## freestanding ZrO₂ membrane with (112) faces and 8 cation layers, derived from the tetragonal P42/nmc polymorph, top and bottom surfaces each with 5 H₂O added per 37 Å², Miller indices of the 3.6 × 3.6 × 5.2 Å cell
one-shot HSE06 on r2SCAN+rVV10 orbitals and geometries results
remark: the same calculation in r2SCAN+rVV10 missed its lab check; the bare film is only metastable; it may have no barrier to the lower form; only metastable
energy change from the bare film (per H2O taken up, negative if favorable): -0.947 eV

## vacuum-separated HfO₂ (111) slab containing 3 cation planes and constructed from the non-centrosymmetric orthorhombic structure (space group Pca2_1), polar axis along c, 1×2 supercell, 1 O²⁻ transferred from the negative to the positive surface per 90 Å²
r2SCAN+rVV10 results
remark: not checked against measurements
energy change from the bare film (per pair of charges put on the faces, negative if favorable): -0.259 eV
vacuum level at the polarization's positive face minus that at its negative face: 0.18 eV
change in ionisation energy from the bare film (from the bulk band edge, mean of both faces): -0.07 eV

## freestanding Hf₀.₅Zr₀.₅O₂ membrane with (110) faces and 6 cation layers, derived from the tetragonal P42/nmc polymorph, 3.6 x 3.6 x 5.2 Å reference cell for hkl, interleaved Hf and Zr planes, top and bottom surfaces each with 3 H₂O adsorbed per 26 Å² cell
r2SCAN+rVV10 results
remark: this method missed its lab check; the bare film is only metastable
energy change from the bare film (per H2O taken up, negative if favorable): -1.539 eV